With DFT (r2SCAN), we obtain for tetragonal La2Rh4SnGe3 (space group No. 115) a C_abs/V of a small sphere in water (400–700 nm) of 19 μm²/μm³ and a C_abs/V of a small sphere in water (700–1350 nm) of 6.3 μm²/μm³.